Relaxed structures from a DFT study of interstitial H at the As core of the Lomer edge dislocation in GaAs (F-43m)

They can include metastable forms and reference structures, such as a clean host or a free molecule. Learned potentials proposed many of the starting structures, and made any amorphous part.

The defect in the dipole's cell (As280Ga280H, charge +1), relaxed in r2SCAN:
561
Lattice="19.9079 -20.1493 -2.0116 19.9108 20.1493 1.9971 0 0 16.0337" pbc="T T T"
Ga 19.944 -17.995 0.002
As 22.043 -16.563 -0.004
As 18.067 -16.509 -0.007
Ga 24.423 -12.284 -0.008
Ga 20.432 -12.25 -0.007
Ga 16.537 -12.144 -0.006
Ga 12.624 -11.983 -0.006
As 26.502 -10.888 -0.01
As 18.523 -10.757 -0.007
As 22.444 -10.815 -0.009
As 10.607 -10.679 -0.005
As 14.629 -10.682 -0.006
Ga 8.624 -6.68 -0.003
Ga 12.589 -6.679 -0.005
Ga 16.489 -6.57 -0.006
Ga 20.358 -6.481 -0.008
Ga 24.364 -6.475 -0.01
Ga 28.449 -6.388 -0.011
Ga 32.548 -6.397 -0.01
As 10.606 -5.366 -0.004
As 6.716 -5.226 -0.004
As 14.496 -5.23 -0.005
As 18.346 -5.043 -0.008
As 22.308 -5.033 -0.009
As 26.343 -4.982 -0.01
As 34.662 -4.995 -0.005
As 30.504 -4.863 -0.011
Ga 9.403 -1.242 -0.002
Ga 11.836 -1.247 -0.003
Ga 5.575 -0.82 0.009
Ga 15.675 -0.83 -0.007
Ga 19.686 -0.75 -0.007
Ga 23.721 -0.705 -0.009
Ga 37.327 -0.706 0.012
Ga 27.811 -0.627 -0.009
Ga 33.224 -0.625 -0.009
Ga 1.629 -0.616 0.095
As 19.552 -19.404 1.999
Ga 18.285 -15.093 1.999
Ga 22.25 -15.136 1.999
As 20.321 -13.672 1.997
As 24.341 -13.737 1.996
As 16.468 -13.521 1.998
Ga 18.521 -9.364 1.997
Ga 22.444 -9.369 1.995
Ga 26.487 -9.398 1.994
Ga 30.509 -9.41 1.994
Ga 10.609 -9.337 2
Ga 14.618 -9.337 1.998
As 8.599 -8.021 2.001
As 12.616 -8.021 1.999
As 16.569 -7.938 1.998
As 20.461 -7.904 1.996
As 24.453 -7.933 1.994
As 28.499 -7.882 1.994
Ga 10.611 -4.035 2.001
Ga 6.845 -3.869 2.003
Ga 14.383 -3.871 2
Ga 18.154 -3.632 1.997
Ga 22.122 -3.602 1.995
Ga 26.209 -3.527 1.994
Ga 34.805 -3.531 1.996
Ga 30.505 -3.369 1.993
As 8.788 -2.514 2
As 12.436 -2.52 2.001
As 5.124 -2.214 2.005
As 16.105 -2.22 1.998
As 20.041 -2.154 1.997
As 24.05 -2.124 1.995
As 36.973 -2.121 2.002
As 28.212 -2.03 1.994
As 32.815 -2.028 1.993
Ga 8.189 1.912 2.006
Ga 13.046 1.901 1.999
Ga 4.083 2.139 2.034
Ga 17.174 2.089 1.997
Ga 21.186 2.137 1.996
Ga 25.124 2.198 1.996
Ga 35.921 2.204 1.991
Ga 28.787 2.675 1.993
Ga 32.253 2.677 1.994
As 10.612 3.103 2.002
As 6.257 3.484 2.011
As 14.987 3.46 1.999
As 19.091 3.576 1.997
As 23.062 3.628 1.997
As 26.764 3.925 1.994
As 34.277 3.926 1.99
As 30.519 4.272 1.993
Ga 8.59 7.717 2.002
Ga 12.618 7.705 2.001
Ga 16.698 7.85 2
Ga 20.697 7.886 1.997
Ga 24.593 7.997 1.995
Ga 28.505 8.164 1.993
As 10.606 9.236 2.001
As 14.615 9.249 2.002
As 18.678 9.321 2.001
As 22.603 9.384 1.998
As 26.496 9.464 1.994
Ga 16.695 13.615 2.022
Ga 20.774 13.633 1.989
Ga 24.64 13.573 1.997
As 22.769 15.097 2.012
As 18.779 15.039 2.072
Ga 19.947 -17.997 4.001
As 22.041 -16.564 4
As 18.067 -16.512 4.001
Ga 24.422 -12.283 3.999
Ga 20.431 -12.248 4
Ga 16.536 -12.143 4.002
Ga 12.624 -11.984 4.003
As 26.503 -10.887 3.998
As 18.522 -10.756 4.002
As 22.444 -10.814 3.999
As 10.608 -10.679 4.004
As 14.629 -10.682 4.002
Ga 8.629 -6.682 4.006
Ga 12.592 -6.68 4.003
Ga 16.491 -6.57 4.003
Ga 20.359 -6.481 4
Ga 24.367 -6.474 3.998
Ga 28.455 -6.385 3.998
Ga 32.566 -6.386 3.998
As 10.609 -5.367 4.004
As 6.724 -5.229 4.006
As 14.497 -5.23 4.004
As 18.347 -5.043 4.001
As 22.309 -5.033 4
As 26.347 -4.981 3.998
As 34.682 -4.983 3.999
As 30.514 -4.861 3.997
Ga 9.396 -1.242 4.005
Ga 11.83 -1.245 4.005
Ga 5.556 -0.819 4.01
Ga 15.673 -0.83 4.002
Ga 19.685 -0.75 4.001
Ga 1.543 -0.735 4.016
Ga 23.721 -0.705 4
Ga 37.319 -0.692 4.003
Ga 27.811 -0.627 3.999
Ga 33.224 -0.624 3.997
As 7.749 0.528 4.007
As 13.477 0.522 4.003
As 3.681 0.7 4.009
As 17.549 0.688 4.001
As 21.58 0.737 4
As 25.616 0.809 4
As 35.423 0.817 3.995
As 29.276 1.337 3.998
As 31.763 1.339 3.997
Ga 10.609 4.628 4.007
Ga 6.405 4.921 4.015
Ga 14.823 4.9 4.004
Ga 18.878 4.998 4.002
Ga 22.846 5.044 4.001
Ga 26.675 5.298 3.998
Ga 34.366 5.302 3.995
Ga 30.519 5.572 3.997
As 8.58 6.217 4.009
As 12.643 6.204 4.005
As 16.787 6.401 4.004
As 20.807 6.467 4.002
As 24.659 6.622 4
As 28.509 6.831 3.998
As 32.529 6.832 3.995
Ga 14.614 10.73 4.011
Ga 18.679 10.764 4.004
Ga 22.609 10.777 4.001
Ga 26.511 10.808 3.999
As 16.654 12.185 4.027
As 20.663 12.236 4.007
As 24.557 12.209 4.002
As 12.614 12.262 4.008
Ga 22.987 16.529 4.009
Ga 19.001 16.578 4.02
As 21.104 18.012 3.999
As 19.552 -19.404 6.003
Ga 18.285 -15.093 6.003
Ga 22.25 -15.136 6.001
As 20.321 -13.672 6.003
As 24.341 -13.738 6.002
As 16.468 -13.521 6.006
Ga 18.522 -9.364 6.006
Ga 22.445 -9.369 6.003
Ga 26.489 -9.397 6.002
Ga 30.514 -9.408 6.001
Ga 10.61 -9.338 6.008
Ga 14.619 -9.337 6.007
As 8.6 -8.023 6.009
As 12.616 -8.021 6.008
As 16.57 -7.938 6.007
As 20.462 -7.904 6.005
As 24.455 -7.933 6.003
As 28.502 -7.881 6.002
Ga 10.61 -4.035 6.008
Ga 6.843 -3.867 6.009
Ga 14.382 -3.87 6.008
Ga 18.154 -3.631 6.005
Ga 22.122 -3.602 6.004
Ga 26.21 -3.526 6.002
Ga 34.819 -3.522 6
Ga 30.51 -3.366 6.001
As 8.787 -2.515 6.008
As 12.435 -2.519 6.009
As 5.12 -2.215 6.011
As 16.105 -2.22 6.006
As 20.041 -2.155 6.005
As 24.051 -2.124 6.004
As 36.986 -2.122 5.999
As 28.214 -2.03 6.002
As 32.818 -2.028 6
Ga 8.182 1.91 6.01
Ga 13.045 1.901 6.007
Ga 4.054 2.103 6.012
Ga 17.174 2.089 6.005
Ga 21.186 2.137 6.004
Ga 25.123 2.198 6.004
Ga 35.917 2.207 5.998
Ga 28.786 2.675 6.002
Ga 32.252 2.677 6.001
As 10.609 3.1 6.008
As 6.24 3.469 6.01
As 14.986 3.459 6.007
As 19.091 3.575 6.006
As 23.062 3.628 6.005
As 26.763 3.925 6.003
As 34.274 3.93 6
As 30.519 4.272 6.001
Ga 8.594 7.721 6.01
Ga 12.62 7.706 6.011
Ga 16.702 7.854 6.008
Ga 20.698 7.888 6.006
Ga 24.592 7.999 6.004
Ga 28.505 8.165 6.002
As 10.61 9.239 6.01
As 14.618 9.249 6.014
As 18.682 9.325 6.009
As 22.604 9.387 6.006
As 26.496 9.464 6.004
Ga 24.643 13.58 6.004
Ga 16.754 13.677 6.01
Ga 20.774 13.669 6.007
As 18.823 15.119 6.005
As 22.784 15.109 6.005
Ga 19.944 -17.995 8
As 22.043 -16.563 8.004
As 18.067 -16.509 8.008
Ga 24.423 -12.284 8.006
Ga 20.432 -12.25 8.008
Ga 16.537 -12.144 8.011
Ga 12.624 -11.983 8.012
As 26.502 -10.887 8.006
As 18.523 -10.757 8.01
As 22.445 -10.815 8.007
As 10.608 -10.679 8.013
As 14.63 -10.682 8.011
Ga 8.629 -6.681 8.013
Ga 12.592 -6.68 8.011
Ga 16.491 -6.57 8.011
Ga 20.359 -6.481 8.009
Ga 24.367 -6.474 8.007
Ga 28.455 -6.385 8.006
Ga 32.566 -6.386 8.004
As 10.609 -5.367 8.012
As 6.724 -5.229 8.013
As 14.497 -5.23 8.011
As 18.347 -5.043 8.009
As 22.309 -5.033 8.008
As 26.347 -4.981 8.006
As 34.682 -4.983 8.001
As 30.514 -4.861 8.005
Ga 9.396 -1.242 8.012
Ga 11.83 -1.245 8.013
Ga 5.556 -0.819 8.011
Ga 15.673 -0.83 8.01
Ga 19.685 -0.75 8.009
Ga 1.542 -0.735 8.008
Ga 23.721 -0.705 8.008
Ga 37.319 -0.692 7.994
Ga 27.811 -0.626 8.006
Ga 33.224 -0.624 8.003
As 7.749 0.528 8.014
As 13.476 0.522 8.011
As 3.681 0.7 8.015
As 17.549 0.687 8.009
As 21.58 0.737 8.008
As 25.616 0.809 8.008
As 35.423 0.817 8.002
As 29.276 1.337 8.006
As 31.763 1.34 8.005
Ga 10.608 4.626 8.011
Ga 6.405 4.921 8.006
Ga 14.824 4.9 8.011
Ga 18.879 4.997 8.01
Ga 22.846 5.043 8.009
Ga 26.675 5.298 8.007
Ga 34.366 5.302 8.005
Ga 30.52 5.572 8.005
As 8.58 6.216 8.01
As 12.642 6.201 8.012
As 16.788 6.401 8.011
As 20.808 6.466 8.009
As 24.659 6.622 8.008
As 28.509 6.831 8.006
As 32.529 6.832 8.005
Ga 14.63 10.748 8.012
Ga 18.682 10.774 8.01
Ga 22.608 10.782 8.008
Ga 26.51 10.81 8.007
As 16.672 12.214 8.011
As 20.665 12.244 8.009
As 24.558 12.212 8.007
As 12.62 12.267 8.012
Ga 22.983 16.525 8.009
Ga 19.01 16.556 8.01
As 21.094 18 8.009
As 19.557 -19.4 10.014
Ga 18.287 -15.093 10.012
Ga 22.254 -15.138 10.008
As 20.323 -13.674 10.012
As 24.341 -13.738 10.01
As 16.469 -13.522 10.015
Ga 18.522 -9.364 10.014
Ga 22.444 -9.37 10.011
Ga 26.487 -9.399 10.01
Ga 30.508 -9.412 10.008
Ga 10.609 -9.336 10.017
Ga 14.619 -9.337 10.015
As 8.599 -8.021 10.018
As 12.616 -8.021 10.016
As 16.57 -7.938 10.015
As 20.461 -7.904 10.013
As 24.454 -7.934 10.011
As 28.498 -7.883 10.009
Ga 10.611 -4.035 10.016
Ga 6.845 -3.869 10.016
Ga 14.382 -3.871 10.015
Ga 18.154 -3.632 10.013
Ga 22.122 -3.602 10.012
Ga 26.209 -3.527 10.01
Ga 34.804 -3.532 10.004
Ga 30.505 -3.369 10.009
As 8.788 -2.514 10.017
As 12.436 -2.52 10.016
As 5.124 -2.214 10.017
As 16.105 -2.22 10.014
As 20.041 -2.155 10.013
As 24.05 -2.124 10.012
As 36.972 -2.122 9.995
As 28.212 -2.03 10.01
As 32.815 -2.028 10.007
Ga 8.189 1.911 10.014
Ga 13.046 1.901 10.014
Ga 4.083 2.138 9.99
Ga 17.174 2.089 10.013
Ga 21.186 2.137 10.013
Ga 25.124 2.198 10.012
Ga 35.921 2.204 10.006
Ga 28.787 2.675 10.01
Ga 32.253 2.677 10.008
As 10.611 3.102 10.016
As 6.257 3.484 10.009
As 14.987 3.459 10.015
As 19.092 3.575 10.014
As 23.063 3.628 10.013
As 26.764 3.925 10.011
As 34.277 3.927 10.01
As 30.519 4.272 10.01
Ga 8.591 7.717 10.015
Ga 12.619 7.705 10.013
Ga 16.702 7.853 10.014
Ga 20.698 7.888 10.012
Ga 24.592 7.999 10.011
Ga 28.505 8.165 10.011
As 10.608 9.237 10.015
As 14.617 9.249 10.009
As 18.682 9.325 10.012
As 22.604 9.387 10.01
As 26.496 9.464 10.011
Ga 24.643 13.58 10.011
Ga 16.754 13.677 10.013
Ga 20.774 13.669 10.012
As 18.823 15.119 10.015
As 22.784 15.109 10.013
Ga 1.628 -0.616 11.928
Ga 19.953 -17.993 12.018
As 22.044 -16.56 12.017
As 18.071 -16.511 12.017
Ga 20.432 -12.251 12.017
Ga 24.423 -12.285 12.016
Ga 16.537 -12.144 12.019
Ga 12.624 -11.983 12.02
As 26.502 -10.888 12.014
As 18.524 -10.758 12.018
As 22.445 -10.815 12.016
As 10.608 -10.679 12.021
As 14.63 -10.682 12.019
Ga 8.624 -6.68 12.022
Ga 12.59 -6.68 12.02
Ga 16.49 -6.57 12.019
Ga 20.358 -6.481 12.017
Ga 24.365 -6.475 12.015
Ga 28.449 -6.388 12.013
Ga 32.548 -6.397 12.01
As 10.606 -5.366 12.021
As 6.716 -5.226 12.022
As 14.496 -5.23 12.02
As 18.346 -5.043 12.018
As 22.308 -5.033 12.016
As 26.343 -4.982 12.014
As 34.662 -4.995 12.005
As 30.504 -4.863 12.013
Ga 9.403 -1.242 12.019
Ga 11.835 -1.247 12.021
Ga 5.575 -0.82 12.013
Ga 15.675 -0.83 12.018
Ga 19.686 -0.75 12.017
Ga 23.721 -0.706 12.016
Ga 37.327 -0.706 11.985
Ga 27.811 -0.627 12.013
Ga 33.224 -0.625 12.009
As 7.76 0.531 12.022
As 13.478 0.523 12.019
As 17.55 0.688 12.018
As 21.58 0.737 12.017
As 3.743 0.752 11.997
As 25.617 0.809 12.016
As 35.434 0.811 12.014
As 29.277 1.335 12.014
As 31.765 1.341 12.013
Ga 10.608 4.627 12.02
Ga 6.403 4.92 12.019
Ga 14.823 4.899 12.018
Ga 18.878 4.997 12.018
Ga 22.846 5.043 12.017
Ga 26.675 5.298 12.015
Ga 34.367 5.302 12.013
Ga 30.52 5.572 12.014
As 8.579 6.215 12.02
As 12.643 6.203 12.019
As 16.787 6.401 12.017
As 20.807 6.466 12.017
As 24.659 6.622 12.015
As 28.509 6.831 12.015
As 32.529 6.832 12.014
Ga 14.614 10.729 12.012
Ga 18.679 10.764 12.017
Ga 22.609 10.777 12.015
Ga 26.511 10.808 12.015
As 16.654 12.185 11.995
As 20.663 12.237 12.012
As 24.557 12.209 12.013
As 12.613 12.262 12.016
Ga 22.987 16.529 12.009
Ga 19.001 16.578 12
As 21.103 18.012 12.02
As 18.778 15.039 13.948
As 19.558 -19.401 14.022
Ga 18.287 -15.093 14.023
Ga 22.254 -15.138 14.025
As 20.323 -13.674 14.022
As 24.341 -13.738 14.021
As 16.469 -13.522 14.023
Ga 18.521 -9.364 14.022
Ga 22.444 -9.37 14.02
Ga 26.486 -9.399 14.019
Ga 30.506 -9.413 14.018
Ga 10.608 -9.336 14.025
Ga 14.618 -9.337 14.023
As 8.598 -8.021 14.026
As 12.615 -8.02 14.024
As 16.569 -7.938 14.023
As 20.461 -7.904 14.021
As 24.453 -7.934 14.019
As 28.497 -7.883 14.018
Ga 10.614 -4.036 14.025
Ga 6.855 -3.866 14.026
Ga 14.384 -3.871 14.024
Ga 18.154 -3.632 14.022
Ga 22.121 -3.603 14.02
Ga 34.741 -3.551 14.017
Ga 26.205 -3.528 14.019
Ga 30.488 -3.372 14.018
As 8.795 -2.511 14.025
As 12.438 -2.52 14.025
As 5.131 -2.205 14.028
As 16.106 -2.22 14.023
As 20.041 -2.154 14.022
As 24.049 -2.124 14.02
As 36.907 -2.103 14.015
As 28.206 -2.03 14.019
As 32.787 -2.02 14.017
Ga 8.191 1.912 14.027
Ga 13.047 1.9 14.023
Ga 4.075 2.135 14.029
Ga 17.174 2.089 14.022
Ga 21.186 2.137 14.021
Ga 25.124 2.198 14.021
Ga 35.925 2.206 14.015
Ga 28.788 2.674 14.018
Ga 32.255 2.677 14.017
As 10.612 3.103 14.025
As 6.254 3.48 14.027
As 14.987 3.46 14.023
As 19.092 3.576 14.022
As 23.063 3.628 14.021
As 26.765 3.925 14.019
As 34.278 3.926 14.017
As 30.52 4.272 14.018
Ga 8.59 7.716 14.025
Ga 12.618 7.704 14.024
Ga 16.698 7.85 14.022
Ga 20.697 7.886 14.021
Ga 24.593 7.997 14.019
Ga 28.505 8.165 14.019
As 10.606 9.236 14.024
As 14.615 9.248 14.021
As 18.678 9.321 14.02
As 22.603 9.384 14.018
As 26.496 9.464 14.02
Ga 16.695 13.615 14
Ga 20.774 13.633 14.03
Ga 24.64 13.573 14.017
As 22.769 15.097 14.006
As 7.76 0.531 16.033
As 13.479 0.523 16.028
As 17.549 0.688 16.026
As 21.58 0.738 16.025
As 25.617 0.81 16.025
As 35.434 0.811 16.016
As 29.277 1.335 16.023
As 31.765 1.341 16.022
Ga 10.608 4.627 16.03
Ga 6.403 4.92 16.035
Ga 14.823 4.899 16.028
Ga 18.878 4.997 16.026
Ga 22.846 5.043 16.026
Ga 26.675 5.298 16.023
Ga 34.367 5.302 16.021
Ga 30.52 5.572 16.022
As 8.579 6.215 16.031
As 12.642 6.203 16.029
As 16.787 6.401 16.027
As 20.807 6.466 16.026
As 24.659 6.622 16.024
As 28.51 6.83 16.023
As 32.529 6.831 16.021
Ga 14.612 10.73 16.028
Ga 18.667 10.755 16.027
Ga 22.613 10.769 16.025
Ga 26.51 10.808 16.024
As 16.652 12.19 16.028
As 20.657 12.219 16.026
As 24.554 12.209 16.024
As 12.611 12.261 16.029
Ga 18.543 16.222 16.027
Ga 23.046 16.445 16.026
H 19.998 17.705 16.028
As 21.46 18.245 16.025
As 3.743 0.752 16.061
